DFT results

## Zr$_2$Li$_3$NaSe$_6$ (C2, #5)
r2SCAN meta-GGA results
atomic volume: 21.6 Å^3/atom

## SnRhAgS$_4$ (Imma, #74)
r2SCAN meta-GGA results
remark: without LO-TO splitting
top zone-centre optical mode: 381 cm-1

## AgMn$_3$Ca$_2$Ge$_4$ (C222, #21)
r2SCAN meta-GGA results
theoretical energy gap: 0.00 eV

## Sc$_4$SbGaN$_2$ (P-6m2, #187)
PET-OMat-S (machine-learned potential) results
atomic volume: 16.5 Å^3/atom

## MgGe$_2$O$_5$ (Cmcm, #63)
r2SCAN+D3(BJ)-ATM results
static dielectric constant κ: 11.8

## SnSi5 (C2/m)
revTPSS results
remark: doubtful: it includes the strain energy of another functional's geometry
formation energy: 0.08 eV per atom

## yttrium monoaluminate perovskite
HSE06 hybrid DFT results
highest Γ-point phonon frequency of the simulation cell: 739.0 cm-1

## Ti2ZnGa (I4/mmm), on the lattice of Ti2ZnSn
HSE06 hybrid DFT results
density of states N(E) averaged over approximately E$_F$ ± 0.2 eV: 0.691 states/eV per atom
avg. Fermi velocity v$_F$: 4.348 10⁵ m/s

## Ba4S3Se (Pm-3m)
DFT (PBEsol) results
theoretical direct band gap: 1.972 eV

## HgK$_2$BrCl$_3$ (Cm, #8)
r2SCAN meta-GGA results
remark: doubtful: the cell and its end members may not have kept one structure
ΔH$_{mix}$ relative to K$_2$HgCl$_4$ (C2/m) and K$_2$HgBr$_4$ (C2/m): 0.204 meV atom⁻¹

## PbSnHf$_4$As$_6$ (I-42m, #121), (100) in-plane biaxial strain of +0.8%
HSE06 hybrid DFT results
atomic volume: 20.6 Å^3/atom

## Cu$_4$RhNb (F-43m, #216)
DFT-LDA results
density of states N(E) averaged over approximately E$_F$ ± 0.2 eV: 0.311 states/eV per atom

## Al$_3$RhIr$_2$Mg$_3$ (P-62m, #189)
r2SCAN meta-GGA results
intrinsic resistivity at 300 K: 16.1 μΩ cm

## SrCaSe4 (P2/c)
HSE06 hybrid DFT results
theoretical energy gap: 1.88 eV

## Zn$_2$SnRb$_2$Te$_4$ (C2/m, #12)
r2SCAN meta-GGA results
atomic volume: 34.5 Å^3/atom

## HfPt3S8 (P-3m1)
MVS results
hole conductivity effective mass (directional harmonic mean): 1.699 m_0

## potassium tetrafluorogallate (P4/mmm, #123)
HSE06 hybrid DFT results
theoretical energy gap: 7.58 eV

## V$_3$TiC$_2$N$_2$ (I4/mmm, #139)
r2SCAN+SOC results
remark: doubtful: it includes the strain energy of another functional's geometry
formation energy: -1.05 eV per atom

## CdZn3SeTe3 (Amm2)
PBEsol+D3(BJ) results
remark: doubtful
static dielectric constant κ: 11.0

## ordered Hf$_{0.5}$Ti$_{0.5}$Te$_2$ (Imm2, #44)
PET-OMat-S (machine-learned potential) results
formation energy: -0.56 eV per atom

## GeGaAsTe (P3m1)
rev-vdW-DF2 results
elastic constant C$_{44}$: 22.16 GPa
ν$_{VRH}$: 0.238

## TiTa2VC2 (Pm)
PET-OMAD-S (machine-learned potential) results
minimum optical phonon frequency ω$_{min}$ at the Γ point (imaginary modes negative): 133.8 cm-1

## NaK$_2$H$_2$F (Cm, #8), (001) in-plane biaxial strain of -2.4%
r2SCAN meta-GGA results
strain energy: 3.408 meV atom⁻¹
average in-plane stress (tensile positive): -1.273 GPa

## GeS2 (I-42d), +2.4% biaxial strain in the (110) plane, other dimensions held
rev-vdW-DF2 results
remark: doubtful: it relaxed to a cell whose proportions differ from the given one's by over 8%
minimum optical phonon frequency ω$_{min}$ at the Γ point (imaginary modes negative): 88.63 cm-1

## Si7Ge9 (P3m1), +0.8% uniaxial strain along [0001]
WC results
atomic volume: 21.7 Å^3/atom

## zinc metagermanate (Amm2, #38)
DFT (PBEsol) results
theoretical energy gap: 1.39 eV

## Cu$_2$PtNiSr$_4$P$_4$ (Imm2, #44), (001) in-plane biaxial strain of +2%
WC results
atomic volume: 20.9 Å^3/atom

## CaAg2Ga4 (I4/mmm)
HSE06 hybrid DFT results
theoretical energy gap: 0.00 eV

## SbSeCl (C2/m, #12), (100) in-plane biaxial strain of +3%
HSE06+D3 results
remark: without LO-TO splitting
top zone-centre optical mode: 241 cm-1

## BaSr (Fd-3m)
DFT (PBEsol) results
atomic volume: 54.6 Å^3/atom

## Pb$_3$BaSe$_4$ (Cmmm, #65)
PET-MAD-S 1.6 (machine-learned potential) results
shear modulus (VRH average): 24.38 GPa
polycrystalline Young's modulus (Hill): 62.25 GPa
ν$_{VRH}$: 0.277
longitudinal acoustic velocity (polycrystalline average): 3.326 km s⁻¹
S-wave velocity of the polycrystalline material: 1.849 km s⁻¹
Debye temperature (elastic): 194.6 K

## ScSnSbTe4 (R3m)
r2SCAN+rVV10 results
remark: doubtful
hole conductivity effective mass (directional harmonic mean): 0.470 m_0